Simulation summary

Q: What does DD-RSH-CAM give for interstitial Mo in B4C (space group Cm) (remark: a lower state may be missing; less sure for a partly filled d or f shell; this method missed its lab check)?
A: The transition level above valence band (+2/+1) is 1.30 eV, the transition level below conduction band (+2/+1) is 2.72 eV, the transition level above valence band (+1/0) is 1.54 eV, the transition level below conduction band (+1/0) is 2.48 eV, the transition level above valence band (0/-1) is 2.77 eV and the transition level below conduction band (0/-1) is 1.24 eV.

Q: What does r2SCAN+rVV10 + SOC give for the Mo vacancy–H adatom complex in freestanding monolayer 2H-MoSe2 (remark: such values missed their lab check)?
A: The transition level above valence band (+1/0) is -0.01 eV, the transition level below conduction band (+1/0) is 1.47 eV, the transition level relative to the vacuum level (+1/0) is -5.49 eV, the transition level above valence band (0/-1) is 0.83 eV, the transition level below conduction band (0/-1) is 0.63 eV and the transition level relative to the vacuum level (0/-1) is -4.65 eV.

Task: estimate the HSE06 result for a gallium atom occupying an aluminum lattice site (Ga_Al) in α-Al2O3 (space group R-3c) (minimum-energy configuration at every charge state) (remark: not checked against measurements).
Answer: transition level above valence band (+1/0) 0.16 eV, pressure coefficient of the transition level's height above the valence band (+1/0) -10 meV/GPa and pressure coefficient of the transition level's depth below the conduction band (+1/0) 61 meV/GPa

Q: What does r2SCAN+rVV10 give for molybdenum adatom on a free-standing trigonal-prismatic (2H) WS2 monolayer (remark: the same atoms are lower as another defect; such values missed their lab check)?
A: The transition level above valence band (+1/0) is 1.09 eV, the transition level below conduction band (+1/0) is 0.89 eV, the transition level relative to the vacuum level (+1/0) is -4.87 eV, the transition level above valence band (0/-1) is 2.23 eV, the transition level below conduction band (0/-1) is -0.26 eV and the transition level relative to the vacuum level (0/-1) is -3.72 eV.

Q: What does rev-vdW-DF2 give for the Ti adatom defect in free-standing monolayer h-BN (remark: the electrons may not be bound; such values missed their lab check)?
A: The transition level above valence band (0/-1) is 4.63 eV and the transition level relative to the vacuum level (0/-1) is -1.34 eV.

Task: estimate the r2SCAN+rVV10 + SOC result for Fe substituting for Mo in free-standing monolayer 2H-MoS2 (remark: such values missed their lab check).
Answer: transition level above valence band (+2/+1) -0.56 eV, transition level below conduction band (+2/+1) 2.29 eV, transition level relative to the vacuum level (+2/+1) -6.68 eV, transition level above valence band (+1/0) 0.35 eV, transition level below conduction band (+1/0) 1.38 eV and transition level relative to the vacuum level (+1/0) -5.78 eV

Task: estimate the HSE06 result for an yttrium atom occupying a hafnium lattice site (Y_Hf) in monoclinic HfO2 (space group P2_1/c) (spin-polarized, total moment 2 μB at charge state +1 and 1 μB at charge state 0) (remark: the same atoms are lower as another defect; the host itself traps this carrier about as well).
Answer: transition level above valence band (+1/0) 0.28 eV and transition level below conduction band (+1/0) 5.44 eV

Q: What does HSE06 give for an oxygen-site vacancy neighboring a silicon atom occupying a gallium lattice site (V_O–Si_Ga) in Ga1 In1 O4 Zn1 (space group P2/m) (cations ordered, O site, first shell of 2 Ga + 2 Zn with mean distance 1.99 Å, m_tot = 1 μB at q = +2 and 0 μB at q = +1, metastable (not lowest-energy) state at q = +2) (remark: one charge is never the lowest (negative U); the pair isn't bound at some charges)?
A: The transition level above valence band (+2/+1) is 1.66 eV and the transition level below conduction band (+2/+1) is 1.36 eV.

Task: estimate the HSE06 result for an oxygen interstitial (O_i) in β-Si3N4 (space group P6_3/m) (spin state with total moment 1 μB for defect charge +1 and 0 μB for defect charge 0, metastable form of the defect at charge 0).
Answer: transition level above valence band (+1/0) 0.78 eV and transition level below conduction band (+1/0) 4.99 eV

Q: What does r2SCAN+rVV10 + SOC give for interstitial S inside the layer of free-standing Janus 2H-MoSSe monolayer (remark: the same atoms are lower as another defect; such values missed their lab check)?
A: The transition level above valence band (+2/+1) is -0.43 eV, the transition level below conduction band (+2/+1) is 2.03 eV, the transition level relative to the vacuum level (+2/+1) is -6.25 eV, the transition level above valence band (+1/0) is 0.28 eV, the transition level below conduction band (+1/0) is 1.32 eV and the transition level relative to the vacuum level (+1/0) is -5.54 eV.

Task: estimate the r2SCAN with HSE06 band edges + a polaron self-interaction correction result for a germanium atom occupying a tin lattice site (Ge_Sn) in rutile SnO2 (remark: the host's gap may be too narrow).
Answer: transition level above valence band (+1/0) 0.35 eV and transition level below conduction band (+1/0) 2.50 eV

Task: estimate the HSE06 + a hydrogenic model with r2SCAN's band mass result for a copper interstitial (Cu_i) in hexagonal GaN (remark: a lower state may be missing; less sure for a partly filled d or f shell; the host's gap may be too narrow; this method missed its lab check).
Answer: transition level above valence band (+1/0) 3.19 eV and transition level below conduction band (+1/0) 0.03 eV